Computed values

Sr4Ir2Cd3In in Cm; optB88-vdW (remark: doubtful: it includes the strain energy of another functional's geometry); formation energy referenced to the C2/m phases of Sr2IrCd2 and Sr2IrIn2 -3.942 meV per atom